DFT results

Y3Ru2Pt (P4/mmm) / PET-OMat-S (machine-learned potential) / mean atomic volume 20.2 Å³/atom
HfN$_{2}$RuTi$_{2}$ (Pm, No. 6) / HSE06 / mean atomic volume 12.5 Å³/atom